Computed values

formula, symmetry, system, theory, remark, result
bare Cu(111), -, "reaction [C2H3O2]* + AlMe2(OiPr) → Me* + [C2H3O2]AlMe(OiPr)* (AlMe2(OiPr) = isopropoxodimethylaluminium) at a full inhibitor layer of acetic acid (bound by AcOH → C2H3O2* + ½ H2; 6.7 per nm²), less one molecule per cell,, 1.48 nm² cell, gas at 10 Pa", transition-state theory on rev-vdW-DF2//r2SCAN+rVV10, "not checked against measurements; the product can fall back, so it assumes a further step that takes 1 s; with estimated vibrations", "log10 of the net rate per site in s⁻¹ at 150 °C, ignoring competing reactions 2.8; log10 of the net rate per site in s⁻¹ at 250 °C, ignoring competing reactions 1.9; log10 of the net rate per site in s⁻¹ at 350 °C, ignoring competing reactions 0.4"
amorphous HfO2 surface with an OH density of 6.7 nm⁻², -, "reaction [C5H7O2]* + HfI4 → I* + [C5H7O2]HfI3* at a full inhibitor layer of acetylacetone (enol) (bound by Hacac + OH* → C5H7O2* + H2O; 3.3 per nm²), less one molecule per cell,, surface cell area 1.19 nm²", HSE06-D3(BJ)//r2SCAN+rVV10, "not checked against measurements; from a constrained structure, not a true saddle; one patch of a glass that a learned potential made; the constraint may raise the top", transition-state energy relative to the separated reactants 0.30 eV; activation barrier from the adsorbed state 2.41 eV
substitutional nitrogen impurity (N_O) in amorphous In-Ga-Zn-O of composition In:Ga:Zn = 10:1:1, -, "charge state 0, N–In bond lengths 2.12, 2.18 and 2.22 Å", DFT (r2SCAN), a learned potential made the glass, Bader charge of that N -1.10 e
Rh(111) with 0.25 ML of adsorbed N, -, -, DFT (PBEsol), the added element's arrangement is assumed, d-band center of surface-layer Rh relative to the Fermi level -1.96 eV
amorphous In-Ga-Zn oxide (In:Ga:Zn = 3:1:1), -, "In atom (neighbours O at 2.07, 2.17, 2.18, 2.19 and 2.40 Å; H at 1.91 Å; nearest metal Zn at 3.05 Å; 1.91 Å from the defect) at interstitial H (charge 0; as H on metal; nearest metals In at 1.9 Å, Ga at 2.0 Å, Zn at 2.4 Å, In at 3.5 Å and Zn at 3.6 Å)", LAK on r2SCAN geometries, a learned potential made the glass; the structure isn't a minimum in HSE06; this form is never the stable one in HSE06, s-orbital spin population in the atom's PAW sphere -0.009 electrons; atomic p spin population (PAW sphere) -0.003 electrons; on-site d spin population (PAW sphere) 0.018 electrons
FeB-type TiSi, -, "relaxed using the r2SCAN functional, b the shortest axis and a the longest", r2SCAN + Boltzmann transport with a constant mean free path, not checked against measurements, "transverse orbital magnetoresistance ratio averaged over three axes for field times mean free path of 100 T nm 4.3 %; transverse orbital magnetoresistance ratio averaged over three axes for field times mean free path of 1000 T nm 130 %; longitudinal orbital MR (three-axis average, field × mean free path = 100 T nm) 1.8 %; longitudinal orbital MR (three-axis average, field × mean free path = 1000 T nm) 35 %"
N-adatom-covered hexagonal MoSi2(10-11) (Si-terminated), -, supercell area of 1.07 nm², rev-vdW-DF2, -, "Φ(θ = 0.9 nm⁻²) 5.14 eV; Δq_Bader per adsorbate (mean, negative for electron gain) at 0.9 nm⁻² -1.91 e"
am-In2O3, -, "In atom (bonded to 6 O; 2.90 Å from the defect) (the lower in coupling of 2 such) at interstitial H (charge -1; as a hydroxyl; nearest metals In at 2.9 Å, In at 2.9 Å, In at 2.9 Å, In at 3.0 Å and In at 3.0 Å)", HSE06 on r2SCAN geometries, "such values missed their lab check, which had only other elements; a learned potential made the glass; it may ionize in a larger cell; metals trap two of the electrons, and in HSE06 such forms are almost never as stable as charge +1; includes a lasting rearrangement of the glass", nuclear quadrupole interaction constant C_Q(¹¹⁵In) -202 MHz
"aqueous conversion of [Fe(C3H2O4)2(H2O)2]⁻ (octahedral, sextet, ligand bound by 4 carboxyl O) to [Fe(C3H2O4)2(H2O)]⁻ (trigonal bipyramidal, sextet, ligand bound by 4 carboxyl O)", -, "balanced by liquid water; ligand, in any protonation state: malonate", PBE0-D3(BJ)/SMD//B3LYP-D4 with no outer waters, not checked against measurements, standard Gibbs free energy change at 25 °C 12.0 kJ/mol
reaction of [MoOF5(OH)]²⁻ with HF in water to give [MoOF6]²⁻ and H2O, -, -, LC-ωPBE-D3(BJ)/SMD//B3LYP-D4 with no outer waters, "not checked against measurements, and ωB97M-V/SMD's mean absolute error on binding constants is 8.1 log units", decadic logarithm of K_eq at 25 °C 7.1
OH-terminated amorphous InGaZnO4 (6.9 OH nm⁻²), -, "Cl atom (bonded to Ga of the surface) of reacted SiH2Cl2 (split into ClH2Si (on O) and Cl (on Ga)), θ = 0.86 nm⁻²", r2SCAN ΔSCF on r2SCAN+rVV10 geometries, "its lab check passed, but had no case like this; one small patch, and a learned potential made the glass; the surface is metastable, as it has a lower form; other products may be lower", "Cl 2p3/2 BE (vs. E_vac of the adsorbate-free surface, one-point calibration to experiment) 203.51 eV"
"monoclinic Hf0.5Zr0.5O2 (P21/c) alloyed with Sc and Nb at 12.5% and 12.5% of the metal sites, respectively", -, "fully relaxed Hf12Zr12Sc4Nb4O64 supercell, one special quasi-random structure", DFT (PBEsol), -, mean static dielectric constant at fixed strain 21.0; lowest eigenvalue of the clamped static dielectric tensor 16.9; intermediate principal static κ at fixed strain 21.9; largest eigenvalue of the static dielectric tensor at fixed strain 24.1
O_ads on free-standing monolayer puckered SnSe, -, -, dielectric-dependent range-separated hybrid r2SCAN, a further charge may be stable, maximum stable defect charge q_max 2 e; most negative stable charge state -2 e
SiH4 precursor or reactant on an unpassivated α-MoO3(010) surface, -, "molecular adsorption, coverage 0.77 nm⁻²", r2SCAN+rVV10, "at best metastable, as a reacted form is lower in r2SCAN+rVV10", shortest adsorbate-surface Si(ads)···O(surf) contact (non-bonded) 3.20 Å; largest Δr(Si–H) upon adsorption 0.003 Å
diamond cubic Si, Fd-3m, "Sb on Si's site next to interstitial N, charge 0, Cs symmetry, local vibrational mode: the 2nd highest of 3", DFT (r2SCAN), -, fractional contribution of the defect's nitrogen atom to the kinetic energy of the mode 0.60; fraction of the mode's kinetic energy on a Si atom 1.74 Å from the defect's N atom 0.26; fraction of the mode's kinetic energy on a Si atom 1.71 Å from the defect's N atom 0.10; fraction of the mode's kinetic energy on a Si atom 1.79 Å from the defect's N atom 0.02; angle of the mode eigenvector to a ⟨111⟩ axis at the defect's nitrogen atom 22 °
gaseous Fe(C8H7F3NOS)2(OtBu) (C8H7F3NOS has SMILES Cc1nc(C=C([O-])C(F)(F)F)sc1C), -, "from the crystal with space group P-1, 2 formula units per primitive cell", r2SCAN on an unrelaxed geometry taken from a crystal, -, energy of the S = 3/2 state relative to the S = 5/2 state 99 kJ/mol; energy of the S = 1/2 state relative to the S = 5/2 state 139 kJ/mol